At the r2SCAN+rVV10 shifted to the HSE06 gap level, C₁₅H₁₅F₂NO₃ [P-1] shows an optical absorption edge at 1 μm⁻¹ (direct transitions only) of 3.80 eV, a calculated blueshift of the absorption onset from the bandgap of 0.05 eV, an optical absorption edge at 10 μm⁻¹ (direct transitions only) of 4.71 eV, a 589 nm absorption coefficient due to k-conserving transitions of 0.00 per μm and a photovoltaic efficiency limit of a 0.5 μm film from direct optical transitions of 0.2 %. According to r2SCAN+rVV10, LiSO3F [C2/m] has a hole effective mass m_h* at 2° from [100] of 8.2 m0, a m_h* along b of 8.8 m0 and an effective hole mass along a direction tilted 2° from the normal to the a–b plane of 19 m0. At the DFT-r2SCAN level, Sr₂Ni₃CuGe₂ [P3m1] shows an atomic volume of 19.3 Å³ per atom. At the DFT-r2SCAN level, Ba₂IrN₂ [I4/mmm] shows a volume-specific absorption cross-section σ_abs/V of a small sphere in H₂O (400–700 nm) of 5.5 μm²/μm³ and a volume-specific absorption cross-section σ_abs/V of a small sphere in H₂O (700–1350 nm) of 5.7 μm²/μm³. At the DFT-HSE06 level, CaBi₂RhO₆ [P2₁/c] shows a calculated E_g (direct) of 0.88 eV. According to r2SCAN+rVV10, TlLuGeS₃ [P2₁/m] has an atomic volume of 25.4 Å³ per atom. According to DFT-r2SCAN, Sc₄Ru₂PtIn [R-3m] has a scandium 3d density of states at the Fermi energy per eV per scandium atom of 0.26, a ruthenium 4d density of states at the Fermi energy per eV per ruthenium atom of 0.25, a platinum 5d density of states at the Fermi energy per eV per platinum atom of 0.085, an indium 5s density of states at the Fermi energy per eV per indium atom of 0.029 and an indium 5p density of states at the Fermi energy per eV per indium atom of 0.26. At the r2SCAN+rVV10 level, CaIn₂Sb [I-4m2] shows a bare conduction-electron plasma energy E_p of 4.71 eV, a lowest bare plasma energy over all polarisations of 4.47 eV, a lowest volume plasmon energy E_p of 12.47 eV, a quasi-static Q_LSPR (−ε_1/ε_2) at 633 nm of 0.36, a fraction of incident sunlight absorbed by an opaque specimen of 30 % and a luminous transmittance T_lum for a 10 nm thin film of 16 %. According to DFT-r2SCAN, Mg₂Pd₈P [P4/mmm] has a DOS at the Fermi level of 0.44 per eV per atom. At the r2SCAN+rVV10 level, Ba₂Ni₂Si [R-3m] shows a 5p orbital population per Ba atom (occupied states) of 6.0, a centre of gravity of the occupied Ba 5p states with respect to the Fermi energy of -14.22 eV, a 3d orbital population per Ni atom (occupied states) of 9.0, a centre of gravity of the occupied Ni 3d states with respect to the Fermi energy of -2.02 eV, a 3p orbital population per Si atom (occupied states) of 3.6 and a centre of gravity of the occupied Si 3p states with respect to the Fermi energy of -3.40 eV. At the DFT-r2SCAN level, the Mössbauer hyperfine parameters of 119Sn in Rh₄Pt₃Sn [C2/m] shows an isomer shift (IS) at the Sn site relative to CaSnO₃ or SnO₂ of 1.18 mm/s, a ΔE_Q(Sn) of 0.32 mm/s, a zz component of the Sn electric-field-gradient tensor in its principal axis system of -3.85 ×10²¹ V/m² and an EFG asymmetry (Sn) of 0.16. According to DFT-r2SCAN, Ti₃Mn₃SiAs₂ [P-62m] has a bulk modulus of 124 GPa. According to r2SCAN + spin-orbit coupling, RbTlBe₂F₆ [Imma] has a valence-band spin splitting of 0.00 meV, a linear-in-k valence-band spin-splitting parameter of 0.00 eV Å, a spin splitting of the conduction band of 0.00 meV and a spin-splitting parameter α of the conduction band of 0.00 eV Å. According to DFT-r2SCAN, NpCo₂GeC [Cmcm] has an average Np Bader charge of 1.66 e, an average Co Bader charge of -0.03 e, an average Ge Bader charge of -0.36 e and an average C Bader charge of -1.23 e. According to DFT-r2SCAN, Ba₄InGa₃ [Pmm2] has a magnetization M of 0.28 μB/atom. At the DFT-r2SCAN level, Ca₄ScNb₃N₈ [R-3m] shows a ⟨V_Bader⟩(Ca) of 11.3 Å^3, a ⟨V_Bader⟩(Sc) of 8.7 Å^3, a ⟨V_Bader⟩(Nb) of 10.7 Å^3 and a ⟨V_Bader⟩(N) of 13.8 Å^3. At the r2SCAN+U level, Cs₂UCl₄F₂ [P-1] shows an electron effective mass for density of states calculations of 26 m0, a conduction band effective density of states N_c at 300 K of 3.3e+21 per cm³, an energy separation to the next conduction band of the same spin of 0.00 eV, an exchange splitting between the conduction band minima of the two spin channels of 0.66 eV, a density of states effective mass of holes of 13 m0 and an effective density of states at the valence band edge at 300 K of 1.2e+21 per cm³. According to r2SCAN shifted to the HSE06 gap, LiLaPdSn [F-43m] has a 589 nm absorption coefficient due to k-conserving transitions of 56 per μm and a photovoltaic efficiency limit of a 0.5 μm film from direct optical transitions of 6.1 %. At the DFT-r2SCAN level, Hf₆Co₂Ir [Immm] shows a distance between the nearest hafnium and cobalt atoms of 2.46 angstrom and a distance between the nearest hafnium and iridium atoms of 2.71 angstrom. At the DFT-r2SCAN level, US₂O₉ [P-1] shows a single-crystal elastic constant C24 of -10.0 GPa, a single-crystal elastic constant C25 of 10.1 GPa, a single-crystal elastic constant C26 of -6.7 GPa, a single-crystal elastic constant C34 of -5.4 GPa, a single-crystal elastic constant C35 of 17.2 GPa and a single-crystal elastic constant C36 of -5.1 GPa. According to DFT-HSE06, CeCuPH [P-3m1] has a calculated electronic band gap of 0.00 eV. At the r2SCAN+rVV10 level, tin telluride [P6₃/mmc] shows a plasma energy of 2.47 eV, a root-mean-square Fermi velocity of 7.03 ×10⁵ m/s, a ρ_0λ product of 60.9 ×10⁻¹⁶ Ω m², a minimum plasma energy ħω_p of 2.03 eV, a largest intraband plasma frequency of 3.17 eV and an electrical resistivity times electron mean free path (ρ·λ) for transport along the best axis of 39.2 ×10⁻¹⁶ Ω m². At the DFT-r2SCAN level, Mn4FeGa [C2/m] shows a ⟨V_Bader⟩(Mn) of 12.7 Å^3, a ⟨V_Bader⟩(Fe) of 13.4 Å^3 and a ⟨V_Bader⟩(Ga) of 15.5 Å^3. According to r2SCAN+rVV10, RbKI2 [R-3m] has an average electron effective mass of 0.34 m0.